First-principles data

formula; symmetry; system; functional; near-Fermi-level density of states (DOS, window half-width ≈ 0.4 eV) [states/eV per atom]
C1 Mo2 N1 Ta2; P-3m1; O_C, 1/4 substitution; HSEsol; 0.469